First-principles data

1. HfZrO4 (P21), Au on Hf's site, an ordered alloy: DD-RSH-CAM shortest Au–O separation, defect charge +1 1.96 Å, distance of the Au atom from the lattice site, charge +1 0.33 Å, shortest Au–O separation, defect charge 0 1.99 Å, distance of the Au atom from the lattice site, charge 0 0.28 Å, shortest Au–O separation, defect charge -1 1.98 Å, distance of the Au atom from the lattice site, charge -1 0.25 Å